Computed values

formula  symmetry  system  theory  result
1T-tin(IV) selenide  P-3m1  at 1 GPa  r2SCAN+D3(BJ)  volumetric strain -3.335 %
cubic TiNbMoCu  F-43m  +1% biaxial strain in the (001) plane  optB88-vdW  V/N 15.9 Å³/atom
tetragonal ScTiZn4Al2  P4/mmm  -  r2SCAN  net magnetization 0.13 μB/atom
rhombohedral ordered PbGe0.5Si3.5  R3m  -  PET-OMAD-S (machine-learned potential)  elastic tensor component C44 24.56 GPa; polycrystalline Poisson's ratio ν (Hill average) 0.301; longitudinal wave velocity of the polycrystalline aggregate 4.665 km s⁻¹; shear sound speed (polycrystalline) 2.491 km s⁻¹; elastic Debye temperature θD 288.4 K